Relaxed structures from a DFT study of As on Al's site near the interface of Al2O3 on cation-terminated In0.5Ga0.5As(001)

They can include metastable forms and reference structures, such as a clean host or a free molecule. Learned potentials proposed many of the starting structures, and made any amorphous part.

A periodic cell (Al57As49Ga28H2In28O98), relaxed in r2SCAN:
262
Lattice="11.849 0 0 0 11.7451 0 0.4268 0.5867 31.418" pbc="T T T"
In 6.535 5.649 0.008
In 0.485 0.129 0.069
Ga 9.097 3.151 0.085
O 7.917 10.647 0.132
Ga 2.678 3.321 0.247
In 11.445 6.618 0.28
In 6.147 0.076 0.464
Ga 8.987 9.301 0.847
Ga 2.922 9.171 0.858
As 4.408 4.742 1.517
As 7.671 1.82 1.661
As 10.274 4.711 1.655
As 7.555 7.476 1.739
As 1.709 1.669 1.833
As 1.571 7.465 1.833
As 10.576 10.782 1.893
As 4.448 10.619 2.009
In 0.062 3.21 3.121
In 5.944 3.265 3.082
Ga 9.043 0.361 3.227
Ga 3.128 6.072 3.193
Ga 8.901 6.069 3.238
In 6.02 8.948 3.291
In 0.101 9.105 3.323
Ga 3.03 0.332 3.398
As 1.718 4.61 4.632
As 7.667 10.517 4.626
As 4.492 1.776 4.719
As 10.339 1.818 4.723
As 7.552 4.613 4.695
As 10.324 7.547 4.676
As 4.367 7.565 4.742
As 1.716 10.523 4.799
In 6.06 0.21 6.133
In 0.119 6.09 6.116
Ga 8.983 9.039 6.136
In 11.913 0.277 6.172
Ga 3.063 3.182 6.16
Ga 8.946 3.198 6.188
In 6.004 6.101 6.184
Ga 3.052 9.045 6.235
As 1.703 1.712 7.637
As 7.622 1.682 7.644
As 4.415 4.621 7.649
As 10.358 4.641 7.621
As 1.681 7.547 7.646
As 7.619 7.583 7.629
As 4.452 10.513 7.642
As 10.338 10.497 7.618
Ga 3.062 0.222 9.093
Ga 8.982 0.201 9.099
In 6.011 3.139 9.113
In 11.93 3.153 9.112
Ga 3.053 6.077 9.098
Ga 9 6.103 9.08
In 6.014 9.024 9.123
In 11.914 9.012 9.098
As 7.64 4.625 10.545
As 1.68 10.481 10.539
As 10.354 1.648 10.578
As 4.427 1.662 10.587
As 1.683 4.633 10.57
As 4.427 7.509 10.572
As 10.36 7.517 10.595
As 7.628 10.477 10.58
Ga 3.041 3.149 12.003
Ga 8.989 3.145 12.012
Ga 3.017 8.973 11.976
Ga 8.963 8.967 12.03
In 6.063 6.071 12.057
In 11.972 6.071 12.105
In 11.938 11.905 12.062
In 6.057 11.957 12.061
As 4.427 10.384 13.392
As 1.68 1.694 13.47
As 7.645 1.718 13.516
As 10.377 4.549 13.529
As 4.438 4.583 13.473
As 10.309 10.405 13.499
As 7.644 7.521 13.573
As 1.698 7.579 13.578
Ga 3.077 11.881 14.757
Ga 3.151 6.085 14.943
Ga 8.982 11.917 14.933
In 5.971 3.115 15.005
Ga 9.004 5.975 15.006
In 5.969 8.994 14.984
In 11.895 3.036 15.059
In 11.814 8.938 15.067
As 4.492 1.384 16.321
As 1.807 4.551 16.323
As 1.647 10.567 16.255
As 7.428 10.665 16.364
As 10.391 1.424 16.525
As 7.686 4.461 16.471
As 4.572 7.402 16.542
As 10.322 7.375 16.646
Ga 2.88 8.885 17.512
Ga 3.014 2.791 17.581
Ga 8.716 9.029 17.602
Ga 8.892 2.755 17.951
In 0.433 5.997 17.975
In 6.567 6.213 18.032
In 0.491 0.348 18.079
O 1.519 7.762 18.201
In 6.023 0.387 18.331
O 1.536 2.122 18.55
O 7.416 8.044 18.612
O 7.839 1.468 18.893
H 9.701 3.654 18.925
O 4.179 3.204 18.958
O 2.708 9.874 19.116
O 8.711 10.174 19.18
O 3.872 6.114 19.543
O 4.199 0.629 19.593
Al 4.719 4.637 19.747
O 0.75 4.733 19.68
O 6.464 4.851 19.723
Al 1.176 8.634 19.684
O 5.665 10.237 19.653
Al 7.191 9.366 19.826
O 11.4 9.353 19.787
Al 1.133 3.025 20.015
O 11.679 11.782 20.011
Al 3.935 10.708 20.116
Al 10.179 10.715 20.143
Al 4.252 2.161 20.581
O 11.951 7.171 20.574
Al 8.012 1.512 20.711
O 6.213 2.158 20.819
O 11.465 2.578 20.772
Al 3.25 6.799 20.98
O 2.369 8.27 20.979
O 9.591 0.583 21.102
O 2.538 2.948 21.087
Al 0.517 5.619 21.185
As 6.164 6.894 21.207
O 8.563 3.183 21.376
O 4.7 4.001 21.409
O 7.194 8.505 21.423
Al 10.989 8.467 21.394
O 9.625 9.708 21.522
Al 11.444 0.931 21.631
Al 6.696 3.813 21.6
O 3.19 10.622 21.801
Al 10.292 3.372 21.872
O 2.208 5.658 21.875
O 7.365 11.985 21.917
O 10.972 5.015 22.135
O 4.614 7.07 22.117
O 4.275 1.207 22.187
O 6.892 5.673 22.32
O 1.26 0.971 22.401
Al 3.097 4.111 22.425
Al 5.989 1.203 22.536
O 9.901 7.496 22.481
O 0.38 9.186 22.503
Al 2.193 9.253 22.45
Al 8.55 8.712 22.627
Al 9.005 11.587 22.807
Al 2.857 12.088 22.863
O 10.88 11.569 23.066
O 11.036 2.44 23.208
O 6.563 2.857 23.189
Al 10.298 6.092 23.446
O 1.637 3.832 23.611
O 4.168 4.844 23.721
O 2.866 8.142 23.678
Al 1.071 2.141 23.77
O 8.601 10.111 23.777
Al 11.855 10.351 23.816
O 8.857 1.306 23.893
Al 3.815 6.632 23.948
O 7.669 7.82 23.932
Al 7.207 6.154 24.081
O 1.852 10.439 24.066
O 8.933 5.294 24.199
O 6.18 0.639 24.345
O 2.805 1.349 24.365
O 11.766 6.415 24.419
Al 7.348 1.966 24.482
Al 1.19 5.167 24.748
O 5.348 6.957 24.741
Al 10.332 1.766 24.855
Al 2.423 9.086 25.113
O 12.108 1.539 25.212
Al 5.074 4.594 25.223
O 6.805 4.853 25.214
Al 8.21 9.057 25.176
O 11.08 9.64 25.226
O 2.629 6.016 25.289
O 6.395 9.68 25.424
O 9.531 7.677 25.608
Al 8.563 4.238 25.672
Al 11.429 7.843 25.71
O 10.266 3.454 25.757
Al 6.123 11.377 25.808
Al 3.707 1.486 25.879
Al 5.444 8.293 25.92
O 7.852 2.612 26
O 4.668 3.023 25.967
O 9.773 0.574 26.23
O 1.275 8.382 26.221
O 3.756 8.843 26.219
O 1.065 4.349 26.322
O 4.599 11.847 26.53
Al 10.324 10.587 26.696
Al 0.761 1.121 26.816
O 8.633 9.793 26.757
O 4.567 5.377 26.862
Al 2.651 5.15 27.031
O 11.187 6.598 27.046
O 2.419 1.531 27.128
Al 11.431 3.728 27.09
Al 9.422 6.717 27.073
O 6.624 7.55 27.077
O 12.121 11.247 27.057
O 8.732 5.119 27.232
O 6.969 12.142 27.199
Al 8.485 1.356 27.318
Al 2.632 8.144 27.588
Al 4.887 3.698 27.74
O 11.569 2.125 27.856
O 1.958 6.5 27.994
Al 5.639 6.376 28.085
Al 7.673 8.894 28.072
O 3.138 3.853 28.211
O 10.87 9.492 28.204
O 4.212 7.598 28.368
Al 5.455 12.148 28.356
O 4.941 2.132 28.48
O 8.809 2.729 28.487
O 6.291 4.661 28.454
Al 12.147 6.248 28.452
O 8.903 7.512 28.493
O 6.095 9.751 28.474
Al 0.407 10.459 28.602
Al 8.035 4.274 28.696
O 11.773 4.54 28.696
O 1.999 9.571 28.676
Al 3.11 1.987 28.764
O 9.27 12.107 28.79
O 3.748 11.934 29.15
Al 10.609 1.432 29.216
Al 5.221 8.588 29.429
Al 10.041 8.525 29.469
O 8.491 9.559 29.544
O 6.209 7.135 29.732
O 11.479 7.231 29.682
O 11.784 11.802 29.715
Al 3.059 10.505 29.766
Al 8.122 11.222 29.785
O 6.557 12.074 29.833
O 1.737 2.161 29.913
Al 0.654 3.566 30.022
O 8.339 4.774 30.423
O 10.904 2.701 30.555
O 4.191 9.386 30.582
H 4.137 3.258 30.689
O 1.507 4.669 31.081
O 10.487 8.834 31.197
O 2.161 10.796 31.249

A periodic cell (Al57As49Ga28H2In28O98, charge +2), relaxed in r2SCAN:
262
Lattice="11.849 0 0 0 11.7451 0 0.4268 0.5867 31.418" pbc="T T T"
In 0.467 0.14 0.033
Ga 9.099 3.15 0.082
O 7.895 10.647 0.127
Ga 2.651 3.321 0.226
In 11.456 6.614 0.267
In 6.133 0.082 0.447
Ga 2.914 9.182 0.848
Ga 8.977 9.303 0.818
As 4.39 4.747 1.51
As 7.659 1.821 1.661
As 10.267 4.724 1.655
As 7.549 7.476 1.728
As 1.694 1.668 1.828
As 1.566 7.472 1.835
As 10.559 10.794 1.879
As 4.436 10.633 2.007
In 0.049 3.22 3.105
In 5.93 3.275 3.067
Ga 9.026 0.369 3.221
Ga 3.118 6.078 3.191
Ga 8.893 6.081 3.233
In 6.012 8.956 3.267
In 0.085 9.12 3.301
Ga 3.015 0.341 3.395
As 1.711 4.608 4.627
As 7.658 10.518 4.618
As 4.482 1.787 4.712
As 10.332 1.826 4.713
As 7.547 4.614 4.689
As 4.364 7.576 4.732
As 10.318 7.562 4.669
As 1.709 10.52 4.793
In 6.05 0.223 6.126
In 0.105 6.098 6.108
Ga 8.975 9.053 6.139
In 11.903 0.286 6.162
Ga 3.052 3.19 6.168
Ga 8.935 3.207 6.194
In 5.993 6.112 6.178
Ga 3.045 9.052 6.24
As 1.704 1.701 7.632
As 7.623 1.676 7.641
As 4.417 4.627 7.644
As 10.358 4.644 7.617
As 1.683 7.538 7.638
As 7.622 7.577 7.622
As 4.454 10.517 7.635
As 10.34 10.503 7.613
Ga 3.06 0.223 9.111
Ga 8.982 0.205 9.117
In 6.008 3.144 9.116
In 11.927 3.154 9.112
Ga 3.049 6.082 9.115
Ga 8.995 6.107 9.097
In 6.009 9.026 9.124
In 11.908 9.014 9.097
As 7.644 4.615 10.544
As 1.684 10.466 10.536
As 10.364 1.647 10.579
As 4.436 1.66 10.585
As 1.687 4.62 10.567
As 4.435 7.51 10.571
As 10.371 7.514 10.595
As 7.634 10.462 10.577
Ga 3.045 3.147 12.025
Ga 8.994 3.146 12.033
Ga 3.015 8.968 12.001
In 6.063 6.068 12.073
In 11.974 6.064 12.12
Ga 8.967 8.966 12.054
In 11.939 11.901 12.078
In 6.058 11.953 12.074
As 4.435 10.378 13.394
As 1.688 1.685 13.472
As 7.656 1.707 13.513
As 10.387 4.542 13.537
As 4.445 4.577 13.479
As 10.321 10.397 13.508
As 7.656 7.508 13.574
As 1.705 7.563 13.583
Ga 3.087 11.878 14.785
In 5.982 3.111 15.023
Ga 9.012 5.971 15.038
Ga 3.157 6.074 14.977
In 5.973 8.99 15.002
Ga 8.99 11.918 14.962
In 11.896 3.025 15.087
In 11.815 8.925 15.091
As 4.505 1.383 16.329
As 1.804 4.543 16.336
As 1.646 10.562 16.256
As 7.424 10.667 16.364
As 10.403 1.416 16.543
As 7.688 4.46 16.479
As 4.579 7.4 16.55
As 10.326 7.374 16.661
Ga 2.883 8.88 17.53
Ga 3.014 2.781 17.604
Ga 8.714 9.037 17.624
Ga 8.892 2.752 17.978
In 0.435 5.991 18.013
In 6.571 6.212 18.067
In 0.513 12.065 18.122
O 1.514 7.763 18.196
In 6.015 0.403 18.387
O 1.532 2.113 18.555
O 7.413 8.052 18.617
O 7.844 1.464 18.902
H 9.708 3.666 18.928
O 4.183 3.193 18.962
O 2.707 9.88 19.113
O 8.705 10.184 19.182
O 3.872 6.106 19.538
O 4.183 0.63 19.596
O 0.753 4.723 19.689
O 6.464 4.832 19.696
Al 1.16 8.619 19.692
O 5.669 10.252 19.654
Al 4.72 4.628 19.75
O 11.389 9.348 19.779
Al 7.191 9.372 19.845
Al 1.129 3.013 20.029
O 11.679 11.775 20.033
Al 3.928 10.707 20.128
Al 10.174 10.715 20.16
Al 4.248 2.157 20.601
O 11.944 7.159 20.557
Al 8.011 1.504 20.731
O 6.209 2.143 20.821
O 11.454 2.573 20.767
Al 3.255 6.793 20.98
O 2.367 8.263 20.971
O 9.586 0.575 21.111
O 2.539 2.944 21.092
Al 0.518 5.614 21.197
As 6.166 6.888 21.215
O 8.556 3.177 21.381
O 4.704 3.991 21.411
O 7.181 8.499 21.431
Al 10.976 8.456 21.393
O 9.612 9.692 21.518
Al 6.693 3.797 21.621
Al 11.434 0.937 21.66
O 3.184 10.611 21.802
Al 10.286 3.37 21.875
O 2.21 5.655 21.874
O 7.358 11.97 21.924
O 10.971 5.01 22.14
O 4.618 7.072 22.114
O 4.27 1.189 22.193
O 6.888 5.659 22.322
O 1.258 0.966 22.406
Al 3.093 4.107 22.434
Al 2.188 9.242 22.449
O 9.895 7.484 22.479
O 0.373 9.175 22.494
Al 5.982 1.182 22.552
Al 8.544 8.701 22.635
Al 8.996 11.58 22.824
Al 2.848 12.071 22.875
O 10.87 11.557 23.075
O 11.031 2.418 23.196
O 6.554 2.84 23.198
Al 10.294 6.086 23.453
O 1.631 3.829 23.612
O 4.167 4.838 23.721
O 2.861 8.132 23.675
Al 1.079 2.134 23.78
O 8.597 10.1 23.783
Al 11.849 10.338 23.815
O 8.845 1.304 23.901
O 7.661 7.809 23.934
Al 3.809 6.625 23.955
Al 7.203 6.143 24.087
O 1.849 10.431 24.058
O 8.928 5.283 24.198
O 6.173 0.627 24.355
O 2.801 1.344 24.37
O 11.765 6.411 24.419
Al 7.336 1.957 24.5
O 5.346 6.941 24.747
Al 1.187 5.164 24.753
Al 10.329 1.757 24.854
Al 2.42 9.079 25.111
O 12.104 1.541 25.216
Al 5.069 4.594 25.228
O 6.804 4.84 25.217
Al 8.204 9.046 25.183
O 11.075 9.63 25.226
O 2.63 6.008 25.294
O 6.39 9.669 25.431
O 9.524 7.667 25.607
O 10.261 3.445 25.748
Al 8.561 4.228 25.67
Al 11.426 7.838 25.709
Al 6.111 11.363 25.816
Al 3.699 1.484 25.885
Al 5.439 8.28 25.923
O 7.845 2.604 26.02
O 4.661 3.021 25.973
O 9.768 0.565 26.229
O 1.272 8.376 26.221
O 3.753 8.838 26.217
O 1.062 4.348 26.326
O 4.59 11.844 26.542
Al 10.319 10.578 26.696
Al 0.751 1.12 26.821
O 8.629 9.781 26.765
O 4.566 5.373 26.873
Al 2.648 5.147 27.036
O 11.183 6.594 27.044
O 2.409 1.531 27.134
Al 11.423 3.728 27.082
Al 9.419 6.706 27.072
O 6.621 7.542 27.084
O 12.112 11.244 27.056
O 8.74 5.102 27.234
O 6.957 12.135 27.204
Al 8.478 1.336 27.312
Al 2.626 8.143 27.588
Al 4.884 3.696 27.743
O 11.566 2.131 27.862
O 1.957 6.498 27.999
Al 5.636 6.368 28.088
Al 7.675 8.877 28.078
O 3.133 3.853 28.221
O 10.865 9.487 28.208
Al 12.144 6.246 28.445
O 4.209 7.601 28.371
Al 5.439 12.153 28.351
O 4.934 2.134 28.491
O 8.854 2.708 28.504
O 6.3 4.649 28.458
O 8.903 7.496 28.498
O 6.109 9.747 28.497
Al 0.393 10.467 28.604
Al 8.045 4.254 28.691
O 11.759 4.542 28.694
O 1.986 9.573 28.68
Al 3.102 1.989 28.761
O 9.246 12.084 28.78
Al 10.548 1.464 29.195
O 3.736 11.939 29.157
Al 5.215 8.586 29.434
Al 10.043 8.515 29.467
O 8.492 9.538 29.564
O 6.197 7.126 29.739
O 11.476 7.223 29.682
O 11.754 11.819 29.707
Al 3.047 10.506 29.76
Al 8.096 11.2 29.771
O 6.541 12.075 29.831
O 1.741 2.175 29.931
Al 0.638 3.569 30.012
O 8.336 4.76 30.425
O 10.893 2.706 30.566
O 4.182 9.39 30.586
H 4.147 3.284 30.696
O 1.477 4.672 31.092
O 10.495 8.828 31.202
O 2.147 10.802 31.25
In 6.965 6.222 31.408

A periodic cell (Al57As49Ga28H2In28O98), relaxed in r2SCAN:
262
Lattice="11.849 0 0 0 11.7451 0 0.4268 0.5867 31.418" pbc="T T T"
In 6.552 5.626 0.025
In 0.473 0.124 0.075
Ga 9.107 3.132 0.09
O 7.933 10.654 0.108
Ga 2.683 3.306 0.242
In 11.462 6.607 0.302
In 6.162 0.077 0.44
Ga 8.994 9.3 0.832
Ga 2.926 9.187 0.872
As 4.409 4.731 1.516
As 7.674 1.814 1.666
As 10.279 4.7 1.66
As 7.565 7.476 1.736
As 1.708 1.667 1.832
As 1.582 7.472 1.843
As 10.573 10.777 1.9
As 4.466 10.631 2.006
In 0.069 3.207 3.132
In 5.946 3.26 3.089
Ga 9.045 0.358 3.237
Ga 3.136 6.071 3.198
Ga 8.908 6.069 3.241
In 6.028 8.95 3.292
In 0.101 9.104 3.333
Ga 3.038 0.336 3.398
As 1.723 4.614 4.639
As 7.67 10.517 4.636
As 4.492 1.778 4.727
As 10.343 1.817 4.728
As 7.555 4.615 4.695
As 10.326 7.546 4.686
As 4.374 7.567 4.742
As 1.722 10.527 4.798
In 6.061 0.213 6.145
In 0.123 6.092 6.128
Ga 8.986 9.041 6.149
In 11.919 0.278 6.179
Ga 3.066 3.188 6.171
Ga 8.95 3.202 6.191
In 6.009 6.103 6.189
Ga 3.055 9.049 6.237
As 1.703 1.717 7.645
As 7.626 1.691 7.648
As 10.357 4.644 7.628
As 7.62 7.583 7.638
As 4.45 10.516 7.648
As 10.343 10.503 7.627
As 4.42 4.628 7.657
As 1.684 7.555 7.652
Ga 3.06 0.227 9.104
Ga 8.984 0.211 9.108
In 6.02 3.148 9.123
In 11.929 3.158 9.123
Ga 3.058 6.088 9.106
Ga 9.002 6.106 9.095
In 6.01 9.025 9.13
In 11.918 9.018 9.111
As 4.437 1.665 10.587
As 10.353 1.658 10.593
As 1.683 4.644 10.57
As 7.638 4.634 10.565
As 4.424 7.522 10.587
As 10.358 7.528 10.604
As 1.679 10.489 10.557
As 7.627 10.483 10.576
Ga 3.052 3.162 11.992
Ga 8.988 3.152 12.037
Ga 3.014 8.984 12.003
Ga 8.955 8.981 12.037
In 6.069 6.094 12.078
In 11.98 6.087 12.111
In 6.051 11.947 12.068
In 11.927 11.906 12.082
As 4.436 10.382 13.427
As 1.707 1.694 13.452
As 7.647 1.692 13.527
As 4.423 4.609 13.469
As 10.373 4.583 13.535
As 10.298 10.403 13.519
As 1.686 7.599 13.6
As 7.633 7.566 13.594
Ga 3.069 11.877 14.777
In 5.942 3.098 14.956
In 11.935 3.063 15.005
Ga 3.162 6.126 14.966
Ga 9.032 6.059 15.019
Ga 8.966 11.888 14.978
In 11.778 8.93 15.108
In 5.955 9.001 15.065
As 4.463 1.425 16.331
As 1.784 4.595 16.318
As 1.63 10.569 16.276
As 7.673 4.473 16.356
As 10.459 1.43 16.452
As 7.393 10.687 16.472
As 4.576 7.381 16.613
As 10.238 7.474 16.719
Ga 2.847 8.874 17.539
Ga 2.969 2.835 17.561
Ga 9.003 2.888 17.733
In 0.337 6.033 17.92
Ga 8.466 9.059 17.913
In 0.475 0.362 18.106
In 6.694 6.13 18.062
O 1.479 7.764 18.241
In 6.004 0.505 18.362
O 1.488 2.166 18.543
O 7.958 1.633 18.713
H 9.817 3.774 18.735
O 7.524 7.804 18.791
O 4.132 3.23 18.953
O 2.634 9.9 19.135
O 8.529 10.331 19.401
O 4.019 0.702 19.543
O 3.936 6.116 19.585
O 0.73 4.8 19.671
Al 1.12 8.645 19.715
Al 4.747 4.622 19.756
O 6.494 4.746 19.774
O 11.317 9.389 19.83
O 5.595 10.429 19.797
Al 1.08 3.089 19.985
O 11.588 11.838 20.046
Al 3.835 10.788 20.116
Al 10.124 10.761 20.187
Al 8.217 1.767 20.462
Al 4.08 2.179 20.558
O 11.931 7.233 20.623
Al 7.133 10.149 20.609
O 6.442 1.96 20.778
O 11.433 2.616 20.76
Al 3.286 6.847 20.98
O 2.353 8.288 20.994
O 9.473 0.646 21.145
O 2.469 2.986 21.091
Al 0.549 5.681 21.181
As 6.217 6.997 21.197
O 8.641 3.327 21.291
O 4.723 3.849 21.379
Al 10.954 8.51 21.437
Al 6.722 3.807 21.534
O 7.12 8.606 21.597
O 9.579 9.787 21.63
Al 11.42 0.992 21.679
O 3.136 10.648 21.813
Al 10.331 3.453 21.883
O 2.244 5.687 21.868
O 7.237 11.433 21.889
O 4.321 1.183 22.114
O 4.642 7.132 22.115
O 11.036 5.063 22.168
O 6.901 5.688 22.299
O 1.26 0.995 22.4
Al 6.068 1.065 22.402
Al 3.093 4.122 22.425
O 9.883 7.51 22.506
O 0.359 9.213 22.528
Al 2.172 9.268 22.471
Al 8.533 8.678 22.738
Al 9.012 11.464 22.813
Al 2.876 12.127 22.839
O 6.625 2.776 23.071
O 10.877 11.578 23.079
O 11.016 2.428 23.181
Al 10.328 6.113 23.473
O 1.628 3.846 23.606
O 4.184 4.86 23.667
O 2.854 8.152 23.692
O 8.816 1.226 23.828
Al 1.095 2.148 23.782
Al 3.806 6.643 23.907
O 8.642 10.052 23.893
Al 11.857 10.367 23.857
Al 7.27 6.078 24.041
O 7.662 7.759 24.018
O 1.841 10.44 24.109
O 8.973 5.251 24.177
O 6.191 0.585 24.263
O 2.828 1.399 24.325
Al 7.326 1.935 24.424
O 11.785 6.435 24.446
Al 10.311 1.704 24.811
Al 1.194 5.168 24.758
O 5.299 6.883 24.795
Al 2.425 9.086 25.141
O 12.103 1.498 25.184
Al 5.06 4.713 25.225
O 6.819 4.817 25.184
O 2.652 5.985 25.286
Al 8.2 9.001 25.26
O 11.09 9.629 25.257
O 6.384 9.642 25.441
O 9.548 7.649 25.64
O 10.27 3.408 25.735
Al 8.576 4.194 25.66
Al 11.442 7.841 25.753
Al 6.113 11.355 25.755
Al 3.72 1.531 25.853
O 7.859 2.566 25.942
O 4.654 3.088 25.933
Al 5.436 8.251 25.941
O 9.763 0.534 26.189
O 3.759 8.829 26.243
O 1.061 4.334 26.318
O 1.286 8.368 26.252
O 4.598 11.867 26.465
Al 10.315 10.565 26.721
Al 0.758 1.101 26.799
O 8.632 9.754 26.815
O 4.566 5.398 26.906
Al 2.652 5.136 27.037
O 2.416 1.532 27.092
Al 11.424 3.703 27.078
O 11.201 6.574 27.069
Al 9.438 6.679 27.099
O 6.628 7.529 27.101
O 12.112 11.236 27.077
O 8.745 5.078 27.222
O 6.962 12.112 27.155
Al 8.481 1.321 27.28
Al 2.639 8.131 27.616
Al 4.891 3.7 27.72
O 11.56 2.098 27.838
O 1.967 6.481 28.007
Al 5.641 6.368 28.124
Al 7.679 8.849 28.119
O 3.139 3.835 28.204
O 10.885 9.455 28.215
Al 5.467 12.143 28.325
O 4.943 2.12 28.43
O 4.215 7.599 28.404
O 8.789 2.687 28.458
O 6.3 4.647 28.458
Al 12.159 6.216 28.474
O 8.913 7.467 28.523
O 6.121 9.733 28.515
Al 0.408 10.441 28.619
Al 3.111 1.973 28.736
Al 8.037 4.24 28.695
O 11.772 4.507 28.689
O 2.004 9.562 28.696
O 9.278 12.061 28.742
O 3.762 11.919 29.112
Al 10.603 1.401 29.201
Al 10.061 8.492 29.487
Al 5.228 8.582 29.463
O 8.512 9.525 29.576
O 11.487 7.197 29.703
O 11.77 11.781 29.727
O 6.219 7.126 29.755
Al 3.071 10.507 29.77
Al 8.126 11.195 29.763
O 6.575 12.081 29.802
O 1.739 2.131 29.889
Al 0.656 3.535 30.014
O 8.349 4.743 30.417
O 10.9 2.673 30.542
O 4.199 9.395 30.601
H 4.139 3.238 30.682
O 1.511 4.644 31.064
O 10.517 8.827 31.207
O 2.177 10.815 31.25
